* barium bismuth oxide (BaBiO<sub>3</sub>) [P-1, no. 2]: PBEsol elastic shear modulus 27 GPa, Young's modulus of elasticity 71 GPa
* Li1 Nb1 S1 Se1 [P6<sub>3</sub>mc, no. 186]: r2SCAN+rVV10 elastic shear modulus 58 GPa, Young's modulus of elasticity 140 GPa
* sodium palladium oxide (NaPd<sub>6</sub>O<sub>8</sub>) [Pm-3, no. 200]: r2SCAN elastic shear modulus 53 GPa, Young's modulus of elasticity 146 GPa
* intermetallic Mo<sub>2</sub>Pt [C2/m, no. 12]: r2SCAN elastic shear modulus 91 GPa, Young's modulus of elasticity 245 GPa